First-principles data

| crystal | case | method | remark | log10 of the uptake rate on W(110) over that on Si3N4 (150 °C) | log10 of the uptake rate on W(110) over that on Si3N4 (250 °C) | log10 of the uptake rate on W(110) over that on Si3N4 (350 °C) |
|---|---|---|---|---|---|---|
| bare W(110) surface versus an amorphous Si3N4 surface with 4.3 NH2 per nm² and 4.3 NH per nm² | initial uptake of bis(tert-butylimido)bis(dimethylamido)molybdenum after the inhibitor aniline (100 Pa; a full layer wherever it stays), gas-phase precursor at a pressure of 10 Pa | transition-state theory on r²SCAN+rVV10 (no better than guessing on published processes) | this method missed its lab check on sticking probabilities; first steps on ideal surfaces, not a film's selectivity; one patch of a glass that a learned potential made; the slab has a lower form; this approach missed its lab check on selectivity; uptake on W(110) is rough | 3.4 | 2.5 | 1.9 |